With PBEsol+DMFT, we obtain for L12 TiRh3 a largest lasting moment of a d shell in the paramagnet of 0.079 μB, a largest instantaneous moment of a d shell of 1.555 μB and a mass enhancement of the quasiparticles of 1.145. With PBEsol+DMFT, we obtain for Mn2AlGa in P4/mmm a largest lasting moment of a d shell in the paramagnet of 2.377 μB and a largest instantaneous moment of a d shell of 2.845 μB.